{"compound": "C₁₄H₁₃NO₃S", "space_group": "P1̄", "method": "r2SCAN+rVV10 shifted to the HSE06 gap", "refractive index at 589 nm in a direction 46° from the a axis": 1.72, "refractive index at 31° from [001] at a wavelength of 589 nm": 1.83, "index of refraction at 31° to the b-axis for a wavelength of 589 nm": 1.97}
{"compound": "C₃H₅BrN₂O", "space_group": "P2₁/c", "method": "r2SCAN+rVV10 shifted to the HSE06 gap", "refractive index at 589 nm in a direction 36° from the a axis": 1.66, "refractive index along the b axis at 589 nm": 1.77, "refractive index at 18° from [001] at a wavelength of 589 nm": 1.82}
{"compound": "RbPb2YF8", "space_group": "Pmmm", "method": "r2SCAN shifted to the HSE06 gap", "refractive index na at 589 nm": 1.67, "refractive index along the b axis at 589 nm": 1.67, "refractive index n in the crystallographic c direction at λ = 589 nm": 1.68}
{"compound": "cesium lithium zinc hydride CsLiZn₂H₆", "space_group": "C2/c", "method": "r2SCAN shifted to the HSE06 gap", "n(589 nm) for E ⊥ bc": 1.71, "refractive index along the b axis at 589 nm": 1.73, "refractive index n in the crystallographic c direction at λ = 589 nm": 1.78}
{"compound": "lanthanum aluminum titanium selenide La₃AlTiSe₇", "space_group": "P6₃", "method": "r2SCAN+rVV10 shifted to the HSE06 gap", "refractive index perpendicular to the c axis at 589 nm": 2.87, "refractive index n in the crystallographic c direction at λ = 589 nm": 2.15}
{"compound": "SrFe(TeO₃)₂", "space_group": "C2/c", "method": "r2SCAN+U shifted to the HSE06 gap", "refractive index at 17° from [001] at a wavelength of 589 nm": 1.89, "refractive index along the b axis at 589 nm": 1.96, "refractive index at 589 nm in a direction 51° from the a axis": 2.02}
{"compound": "thallium zinc chromium selenide Tl₂Zn₂CrSe₄", "space_group": "C2/m", "method": "r2SCAN+rVV10 shifted to the HSE06 gap", "refractive index along the b axis at 589 nm": 3.02, "refractive index at 28° from [001] at a wavelength of 589 nm": 3.07, "refractive index at 589 nm in a direction 45° from the a axis": 3.31}
{"compound": "AlOBr", "space_group": "Pca2₁", "method": "r2SCAN+rVV10 shifted to the HSE06 gap", "refractive index na at 589 nm": 1.71, "refractive index along the b axis at 589 nm": 1.84, "refractive index n in the crystallographic c direction at λ = 589 nm": 1.72}